Calculated properties

transition-state theory on rev-vdW-DF2//r2SCAN+rVV10 gives the reaction [C4H7O2]* + Ru(tmm)(CO)3 → [C4H7O2]Ru(tmm)(CO)2* + CO (Ru(tmm)(CO)3 = tricarbonyl(trimethylenemethane)ruthenium) at a full inhibitor layer of butanoic acid (bound by nPrCOOH → C4H7O2* + ½ H2; 6.3 per nm²), less one molecule per cell, on bare (0001) face of ruthenium (1.57 nm² supercell, gas pressure 10 Pa) (remark: not checked against measurements; from a constrained structure, not a true saddle; with estimated vibrations) a lg(k/s⁻¹) for the reaction starting from the adsorbed state, 250 °C of -38.9.

transition-state theory on r2SCAN+rVV10 predicts that the reaction Ru(EtCp)2 → C14H17Ru* + H* (by C-H scission; Ru(EtCp)2 = bis(ethylcyclopentadienyl)ruthenium) at a full inhibitor layer of butyl(dimethylamino)dimethylsilane (bound by SiMe2(nBu)(NMe2) → SiC8H20N* + ½ H2; 1.3 per nm²) on bare (111) face of copper (1.48 nm² supercell, gas pressure 10 Pa) (remark: not checked against measurements; an unconfirmed saddle; assumes that the H is carried off; with estimated vibrations) has a log10 of the net rate per site in s⁻¹ at 150 °C, for this reaction in the absence of competing ones of -11.0, a log10 of the net rate per site in s⁻¹ at 250 °C, for this reaction in the absence of competing ones of -9.0 and a log10 of the net rate per site in s⁻¹ at 350 °C, for this reaction in the absence of competing ones of -7.6.

rev-vdW-DF2//r2SCAN+rVV10 predicts that tricarbonyl(trimethylenemethane)ruthenium adsorbed on a full inhibitor layer of butanethiol (bound by BuSH → C4H9S* + H*; 0.8 per nm²) on clean amorphous HfO2 (in-plane cell area 1.19 nm²) (remark: not checked against measurements; one patch of a glass that a learned potential made) has a non-dissociative adsorption energy (negative if bound) of -0.91 eV.

optB88-vdW//r2SCAN+rVV10 predicts that the reaction O-[C5H10F3Si]* + MoO2Cl2 → O-MoOCl2(O[C5H10F3Si])* at a full inhibitor layer of (dimethylamino)dimethyl(3,3,3-trifluoropropyl)silane (bound by SiMe2(C2H4CF3)(NMe2) + H* → SiC5H10F3* + C2H7N; 2.1 per nm²) on amorphous SiO2 surface with an OH density of 4.1 nm⁻² (in-plane cell area 1.45 nm²) (remark: not checked against measurements; one patch of a glass that a learned potential made; the slab has a lower form) has a reaction energy before product desorption, relative to the separated reactants of -0.35 eV.

RPBE//r2SCAN+rVV10 predicts that a full inhibitor layer of 2,2,6,6-tetramethyl-3,5-heptanedione (enol) (bound by Hthd → C11H19O2* + ½ H2) on clean (100)-oriented TiN surface (1.7 molecules per nm² in a 1.78 nm² surface cell) (remark: r2SCAN+rVV10 missed its lab check on layers' densities and losses) has a mean reaction energy per molecule of -0.17 eV.

transition-state theory on r2SCAN+rVV10 predicts that tris(methylcyclopentadienyl)yttrium adsorbed on bare (110) face of tungsten (1.13 nm² supercell, gas pressure 10 Pa) (remark: crowded by its periodic images; the adsorbed molecule has a nearly broken bond) has a log10 of the equilibrium fractional coverage by the intact molecule at 250 °C, ignoring reactions of 0.0.

r2SCAN+rVV10 gives the reaction Hf(NEtMe)4 → Hf(NEtMe)3* + NEtMe* (opening one of the surface's Si-N bonds; Hf(NEtMe)4 = tetrakis(ethylmethylamido)hafnium) on amorphous Si3N4 with 4.3 × 10¹⁴ F/cm² and 4.3 × 10¹⁴ NH/cm² (in-plane cell area 1.16 nm²) (remark: crowded by its periodic images; one patch of a glass that a learned potential made; the slab has a lower form) a QTAIM charge of the reacting Si atom at the transition state of 3.12 e and a QTAIM charge of the reacting Hf atom at the transition state of 2.46 e.